According to our DFT code (r2SCAN, Freysoldt), a four-coordinate vacancy with one Sn neighbor in the polar phase of HfO₂ at a relative chemical potential Δμ(O) of −1 eV has a first-electron trap depth of 2.62 eV, an optical ionization energy of the first trapped electron of 4.05 eV, a correlation energy U of the defect center of -0.406 eV and an E_bind of 0.185 eV.
At the VASP (PBEsol, Makov-Payne) level, three-coordinate oxygen vacancy neighboring lanthanum in ZrO₂ at a relative chemical potential Δμ(O) of −4 eV shows a first-electron trap depth of 0.929 eV, an optical ionization energy of the first trapped electron of 1.72 eV, a correlation energy U of the defect center of 0.729 eV and an E_bind of 0.840 eV.
According to our DFT code (r2SCAN, Freysoldt), Y₂O₃ with a vacant four-coordinated site next to titanium and strontium under Δμ(O) = −2 eV conditions has a first-electron trap depth of 1.89 eV, a correlation energy U of the defect center of 0.558 eV and an E_bind of 1.54 eV.